Computed values

## monoclinic Sn4AgCo [C2/c]
DFT (r2SCAN) results
product of resistivity and electron mean free path along the least favourable axis: 28.1 ×10⁻¹⁶ Ω m²
spin polarization P of the electric current: 27 %

## orthorhombic AgPd2Y3 [Cmmm]
DFT (r2SCAN) results
product of resistivity and electron mean free path along the least favourable axis: 11.9 ×10⁻¹⁶ Ω m²

## monoclinic Zn3Cr4Nb2C3 [C2/c]
DFT (r2SCAN) results
product of resistivity and electron mean free path along the least favourable axis: 92.6 ×10⁻¹⁶ Ω m²

## rhombohedral In7Cu2Sr3 [R-3m]
DFT (r2SCAN) results
product of resistivity and electron mean free path along the least favourable axis: 21.1 ×10⁻¹⁶ Ω m²

## orthorhombic SnAg2Y3 [Cmmm]
DFT (r2SCAN) results
product of resistivity and electron mean free path along the least favourable axis: 16.8 ×10⁻¹⁶ Ω m²

## Mn2CoPd [P4/mmm]
DFT (r2SCAN) results
product of resistivity and electron mean free path along the least favourable axis: 18.9 ×10⁻¹⁶ Ω m²
spin polarization P of the electric current: 42 %

## tetragonal Zn8Cu4Sr [I4/mmm]
DFT (r2SCAN) results
product of resistivity and electron mean free path along the least favourable axis: 13.2 ×10⁻¹⁶ Ω m²

## tetragonal Zn2PtTi5 [I4/mmm]
DFT (r2SCAN) results
product of resistivity and electron mean free path along the least favourable axis: 69.8 ×10⁻¹⁶ Ω m²

## tetragonal AlPdHf4 [I422]
DFT (r2SCAN) results
product of resistivity and electron mean free path along the least favourable axis: 26.6 ×10⁻¹⁶ Ω m²

## SrMgPd5P2 [P4/mmm]
DFT (r2SCAN) results
product of resistivity and electron mean free path along the least favourable axis: 28.4 ×10⁻¹⁶ Ω m²

## Sr2CaIn2Bi4 [C2/m]
r2SCAN+rVV10 results
product of resistivity and electron mean free path along the least favourable axis: 108 ×10⁻¹⁶ Ω m²

## orthorhombic Zn5MoZr6 [Cmmm]
DFT (r2SCAN) results
product of resistivity and electron mean free path along the least favourable axis: 34.5 ×10⁻¹⁶ Ω m²

## triclinic BiInMg3 [P-1]
r2SCAN+rVV10 results
product of resistivity and electron mean free path along the least favourable axis: 21.9 ×10⁻¹⁶ Ω m²

## VCo2Ni5 [Fmm2]
DFT (r2SCAN) results
product of resistivity and electron mean free path along the least favourable axis: 14.7 ×10⁻¹⁶ Ω m²
spin polarization P of the electric current: 11 %

## Nb6Mo5Mn [Immm]
DFT (r2SCAN) results
product of resistivity and electron mean free path along the least favourable axis: 19.1 ×10⁻¹⁶ Ω m²

## Ba2SrZn9 [R-3m]
DFT (r2SCAN) results
product of resistivity and electron mean free path along the least favourable axis: 18.4 ×10⁻¹⁶ Ω m²

## Ni4ZnSb [C2/m]
DFT (r2SCAN) results
product of resistivity and electron mean free path along the least favourable axis: 11.4 ×10⁻¹⁶ Ω m²

## orthorhombic W2TaSi6 [C222]
DFT (r2SCAN) results
product of resistivity and electron mean free path along the least favourable axis: 51.6 ×10⁻¹⁶ Ω m²

## rhombohedral GaZn2Ag [R3m]
DFT (r2SCAN) results
product of resistivity and electron mean free path along the least favourable axis: 10.3 ×10⁻¹⁶ Ω m²

## tetragonal Ni4Mg5Sc9 [P4/mmm]
DFT (r2SCAN) results
product of resistivity and electron mean free path along the least favourable axis: 29.3 ×10⁻¹⁶ Ω m²

## Ni2RhCu [P4/mmm]
DFT (r2SCAN) results
product of resistivity and electron mean free path along the least favourable axis: 10.1 ×10⁻¹⁶ Ω m²
spin polarization P of the electric current: 33 %

## V4AlSiC2 [P-6m2]
DFT (r2SCAN) results
product of resistivity and electron mean free path along the least favourable axis: 61.5 ×10⁻¹⁶ Ω m²

## NiIrAsO6 [P-31c]
r2SCAN+U results
product of resistivity and electron mean free path along the least favourable axis: 351 ×10⁻¹⁶ Ω m²
spin polarization P of the electric current: 100 %

## tetragonal U2SbN2 [I4/mmm]
DFT (r2SCAN) results
product of resistivity and electron mean free path along the least favourable axis: 66.9 ×10⁻¹⁶ Ω m²
spin polarization P of the electric current: 99 %